Simulation summary

formula  system  theory  new C–Y bond length in the product [Å]
fluorinated Y₂O₃(111) surface of the bixbyite phase at a F coverage of 3.1 nm⁻²  ligand transfer F* + Si(CH3)4 → CH3* + SiF(CH3)3, which hands CH3 to a top Y atom (originally bonded to 3 O and 3 F), surface unit cell of 1.94 nm²  r2SCAN+rVV10  2.66